crystal  system  theory  remark  result
H_i in a-In-Ga-O (In:Ga = 3:1)  mean over samples  r2SCAN meta-GGA  a learned potential made the glass; the activation energy is too high, to judge by measurements  percolation threshold energy for long-range hopping above the most stable site, charge state +1 1.31 eV
amorphous gallium zinc oxide with an atomic Ga:Zn ratio of 1:1  metal with a share of the trapped electrons at interstitial H (charge -1; with two electrons trapped on metals)  LAK on r2SCAN geometries  such values missed their lab check; a learned potential made the glass; some sites may ionize in a larger cell; most sites include a lasting rearrangement of the glass; most sites are probably less stable than at charge +1  average magnitude of C_Q(⁶⁷Zn) over 10 such Zn sites 22.1 MHz; min abs(C_Q) of ⁶⁷Zn over 10 sites where the atom is Zn 13.1 MHz; largest absolute ⁶⁷Zn quadrupole coupling constant C_Q among 10 sites occupied by Zn 40.8 MHz; ⁶⁷Zn NQCC (C_Q) magnitude scatter (1σ, N = 10 Zn sites) 8.8 MHz; ⁷¹Ga QCC magnitude (C_Q), avg. of 6 sites where the metal is Ga 26.7 MHz; absolute ⁷¹Ga C_Q (lowest of 6 sites where that metal is Ga) 20.7 MHz
Si–N bond cleavage in Si(NH2)3-N(SiH3)2 (a silicon nitride cluster model) by OH⁻ with N(CH3)4⁺ in aqueous solution  3 further explicit waters, etchant at 1 mol/L, its parts already together, associative path  r2SCAN-D4/SMD//B3LYP-D4  this method missed its lab check  Gibbs energy change ΔG for forming the prereaction complex from the separated reactants at 25 °C 17.3 kJ/mol; G(TS1) − G(separated reactants) for Si–O formation at 25 °C 52.3 kJ/mol; Gibbs free energy of the intermediate (adduct) relative to the separated reactants at 25 °C 30.8 kJ/mol; free energy of the second transition state (Si–N bond breaking and hydrogen transfer) with respect to the isolated reactants at 25 °C 52.0 kJ/mol; relative free energy of the product complex (PC) at 25 °C, with the sum of the isolated reactants set to zero -31.1 kJ/mol
aqueous Si-H bond oxidation with AcOOH as the oxidant in the SiH(GeH3)F-H cluster used to model SiGe  3 further explicit waters, etchant at 1 mol/L, multistep oxidation  PBE0-D3(BJ)/SMD//B3LYP-D4  this method missed its lab check  Gibbs energy change ΔG for forming the prereaction complex from the separated reactants at 25 °C 23.9 kJ/mol; G_rel of the Si–O bond-forming, H-transfer transition state TS1 (25 °C, zero at separated reactants) 34.4 kJ/mol; Gibbs free energy of the intermediate (adduct) relative to the separated reactants at 25 °C 34.5 kJ/mol; Gibbs free energy of TS2 (H–O formation, Si–H and O–O cleavage, H transfer) relative to the separated reactants at 25 °C 73.9 kJ/mol; relative free energy of the product complex (PC) at 25 °C, with the sum of the isolated reactants set to zero -423.8 kJ/mol
a (001) superlattice of rutile TiO2 and ZrO2  5 and 1 cation planes in turn, stress-free, space group Cmcm, the ideal rutile cell's axes a ≤ b, single domain at 0 K and fixed strain  DFT-LDA  the same calculation in r2SCAN+rVV10 missed its lab check; the rutile cell can't hold a distortion that may lower it; undoped rutile TiO2 comes out much too soft  k value normal to the layers between fields of ±1 MV/cm 237; electric-field-induced polarisation along the stacking direction at 1 MV/cm 20.89 μC/cm2; energy storage density at 1 MV/cm perpendicular to the layers 8.72 J/cm³
Rh6 cluster on Mo(110)  unreacted with the surface  RPBE  the same calculation in r2SCAN+rVV10 missed its lab check  energy of the heaped or upright form less the flat-lying form 2.79 eV
gaseous MnO  name: manganese monoxide  ωB97M-V without VV10//ωB97X-D3(BJ)  -  permanent dipole moment 5.40 D
gaseous SeMe(SMe)  name: (methanethiolato)(methyl)selenium  binary-encounter-Bethe (BEB) theory on Hartree-Fock orbitals with an ωB97M-V threshold  not checked against measurements  total ionization cross section at an incident electron energy of 70 eV 13.8 Å²; total ionization cross section at an incident electron energy of 100 eV 13.0 Å²; total ionization cross section at an incident electron energy of 200 eV 9.87 Å²; total ionization cross section at an incident electron energy of 500 eV 5.58 Å²; total ionization cross section at an incident electron energy of 1000 eV 3.33 Å²